Calculated properties

DFT (LDA) run on ScInO₃ (No. 148) finished: elastic constant C33 = 246.6 GPa, elastic constant C44 = 77.05 GPa, Poisson's ratio (Voigt–Reuss–Hill average) = 0.324, longitudinal wave speed cL in a polycrystal = 7.063 km/s, transverse elastic wave velocity in the polycrystal = 3.602 km/s, ΘD (elastic) = 528.2 K
DFT-r2SCAN run on In4PAs2Sb (P3m1) finished: elastic constant C44 = 22.08 GPa, Poisson's ratio (Voigt–Reuss–Hill average) = 0.293, Vickers hardness HV from an empirical formula = 3.976 GPa, longitudinal wave speed cL in a polycrystal = 4.088 km/s, transverse elastic wave velocity in the polycrystal = 2.213 km/s, ΘD (elastic) = 238.2 K